DFT results

ωB97M-V//ωB97X-D3(BJ) predicts that the gas-phase dissociation In(O2CH)3⁺ (rearranged) → In(O2CH)2⁺ + O2CH (remark: not checked against measurements) has a fragmentation energy at 0 K of 1.36 eV.
ωB97M-V//ωB97X-D3(BJ) gives the gas-phase dissociation SiMe(OEt)2⁻ → SiMe(OEt)⁻ + OEt (remark: not checked against measurements; a structure keeps a stray imaginary mode) a fragmentation energy at 0 K of 4.41 eV.
ωB97M-V//ωB97X-D3(BJ) gives the unimolecular decomposition NbCl2⁻ → Cl + NbCl⁻ in vacuum (remark: not checked against measurements; a ground state's spin is unsure) a fragmentation energy at 0 K of 5.46 eV.
ωB97M-V//ωB97X-D3(BJ) gives the gas-phase dissociation W(iPr)F5⁻ → WF5 + iPr⁻ (remark: not checked against measurements) a fragmentation energy at 0 K of 4.92 eV.
ωB97M-V//ωB97X-D3(BJ) gives the gas-phase dissociation HiPr-amd⁺ → CH3CHNC(CH3)NHCH(CH3)2⁺ + CH3 (parent molecule: N,N'-diisopropylacetamidine) (remark: not checked against measurements) a fragmentation energy at 0 K of 0.73 eV.
ωB97M-V//ωB97X-D3(BJ) gives the unimolecular decomposition PbI3⁻ → I + PbI2⁻ in vacuum (remark: not checked against measurements) a fragmentation energy at 0 K of 2.80 eV.
ωB97M-V//ωB97X-D3(BJ) predicts that the gas-phase dissociation Mo(EtCp)H2⁻ → MoH2⁻ + EtCp (remark: not checked against measurements; a ground state's spin is unsure) has a fragmentation energy at 0 K of 3.55 eV.
ωB97M-V//ωB97X-D3(BJ) predicts that the gas-phase dissociation HfCl3(NEt2)⁻ → HfCl3 + NEt2⁻ (remark: not checked against measurements) has a fragmentation energy at 0 K of 4.20 eV.
ωB97M-V//ωB97X-D3(BJ) predicts that the gas-phase dissociation TaOBr⁺ → TaO⁺ + Br (remark: not checked against measurements) has a fragmentation energy at 0 K of 3.75 eV.
ωB97M-V//ωB97X-D3(BJ) gives the gas-phase dissociation Si(nPr)Cl3⁻ → SiCl3 + nPr⁻ (remark: not checked against measurements) a fragmentation energy at 0 K of 4.28 eV.
ωB97M-V//ωB97X-D3(BJ) gives the gas-phase dissociation SiF(NHMe)⁺ → SiF⁺ + NHMe (remark: not checked against measurements) a fragmentation energy at 0 K of 2.49 eV.
ωB97M-V//ωB97X-D3(BJ) gives the gas-phase dissociation InMe3(NHMe2)⁻ (in loosely held pieces) → InMe2(NHMe2)⁻ (as loosely held pieces) + CH3 (remark: not checked against measurements; the ion is at best metastable; a dipole-bound anion wouldn't show in this basis) a fragmentation energy at 0 K of 1.71 eV.
ωB97M-V//ωB97X-D3(BJ) gives formation of the Cl⁺ fragment ion from gaseous ReO2Cl⁺ by neutral loss of ReO2 (remark: not checked against measurements) a fragmentation energy at 0 K of 7.84 eV.
ωB97M-V//ωB97X-D3(BJ) gives the gas-phase dissociation Zn(O2CH)2⁻ (rearranged) → Zn(O2CH) + O2CH⁻ (remark: not checked against measurements) a fragmentation energy at 0 K of 1.76 eV.
ωB97M-V//ωB97X-D3(BJ) gives the gas-phase dissociation Ni(allyl)2⁻ → Ni(allyl) + allyl⁻ (remark: not checked against measurements) a fragmentation energy at 0 K of 2.82 eV.
ωB97M-V//ωB97X-D3(BJ) gives the unimolecular decomposition OsOCl4⁻ → Cl + OsOCl3⁻ in vacuum (remark: not checked against measurements; far from the other functionals) a fragmentation energy at 0 K of 2.77 eV.
ωB97M-V//ωB97X-D3(BJ) predicts that the gas-phase dissociation Ru(MeCp)(dmpd)⁻ (rearranged) → Ru(MeCp)⁻ + dmpd (dmpd: 2,4-dimethylpentadienyl) (remark: not checked against measurements; a ground state's spin is unsure; the ion is at best metastable) has a fragmentation energy at 0 K of 4.21 eV.
ωB97M-V//ωB97X-D3(BJ) gives the gas-phase reaction MnCl(CO)3⁻ → MnCl(CO)2⁻ + CO (remark: not checked against measurements; the double hybrid and the other functionals disagree; a ground state's spin is unsure; spin-contaminated) a fragmentation energy at 0 K of 0.89 eV.
ωB97M-V//ωB97X-D3(BJ) gives the gas-phase dissociation GaH(NH3)⁻ (in loosely held pieces) → Ga(NH3)⁻ (as loosely held pieces) + H (remark: not checked against measurements; the ion is at best metastable; a dipole-bound anion wouldn't show in this basis) a fragmentation energy at 0 K of 2.69 eV.
ωB97M-V//ωB97X-D3(BJ) gives the gas-phase dissociation TeMe(SiH3)⁺ → TeMe + SiH3⁺ (remark: not checked against measurements) a fragmentation energy at 0 K of 2.58 eV.
ωB97M-V//ωB97X-D3(BJ) gives loss of NCO⁺ from gaseous SeH(NCO)⁺ to leave neutral SeH (remark: not checked against measurements) a fragmentation energy at 0 K of 4.99 eV.
ωB97M-V//ωB97X-D3(BJ) gives the gas-phase dissociation Si(iPr)Cl2⁺ → SiCl2 + iPr⁺ (remark: not checked against measurements) a fragmentation energy at 0 K of 1.88 eV.
ωB97M-V//ωB97X-D3(BJ) predicts that the gas-phase dissociation CH2tBu⁻ → CH3C(CH)(CH3)2 + H⁻ (parent molecule: neopentyl radical) (remark: not checked against measurements; a ground state's spin is unsure) has a fragmentation energy at 0 K of 3.98 eV.
ωB97M-V//ωB97X-D3(BJ) predicts that the gas-phase dissociation Ga(CH2SiMe3)Cl2⁻ → Ga(CH2SiMe3)Cl + Cl⁻ (remark: not checked against measurements) has a fragmentation energy at 0 K of 2.03 eV.